{"formula": "m-hafnium dioxide", "case": "Nb-Si pair (Nb_Hf–Si_Hf), charge -2, spin 1/2, about C1 symmetry", "xc": "r2SCAN on HSE06 geometries", "remark": "may be spin-contaminated", "total spin population on the Hf atoms [electrons]": 0.05, "total spin population on the Nb atoms [electrons]": 1.45, "total spin population on the O atoms [electrons]": 0.09, "total spin population on the Si atoms [electrons]": -0.60}